According to HSE06, a Pd_Ni center in tetragonal NiZrHf2 [P4/mmm, No. 123] (site fraction 1/8) has a ΔE_sub of -0.76 eV. At the r²SCAN level, the tetragonal TaHfC2(110) surface [P4/nmm, No. 129] (d_slab = 4.5 Å) shows a nearest-neighbor distance averaged over all atoms of 2.186 angstrom, a geometric slab thickness excluding atomic radii of 2.314 angstrom and a min. internuclear distance of 2.136 angstrom. According to rev-vdW-DF2, Se substituting for Cl in SnClI [Pnma] (1 in 8) (remark: doubtful: the moment doesn't fit the electron count, so bands are partly filled on this k-mesh) has a M_tot per cell of 0.805 Bohr magnetons and a largest on-site spin moment of 0.168 Bohr magnetons. According to HSE06, LuNbO4 [C2/m] has a computed E_g of 4.98 eV. At the PBEsol level, Au substituting for Si in Ta2Si [I4/mcm] (1 in 8) shows a DOS near E_F (about ±0.4 eV) of 0.597 states/eV per atom. According to SevenNet-0 (machine-learned potential), Ba4Al4P4ON [Cmmm] has an atomic volume of 25.1 Å3/atom. According to rev-vdW-DF2, the tetragonal Al2BaS4(100) surface [P4/nbm, No. 125] (d_slab = 7.7 Å) has an ionization potential (IP) of 6.43 eV. At the PBEsol level, the monoclinic ordered In0.8Ga0.2P0.2Sb0.8(010) surface [Cm, No. 8] (d_slab = 8.9 Å) shows a computed min. direct gap of 0.926 eV.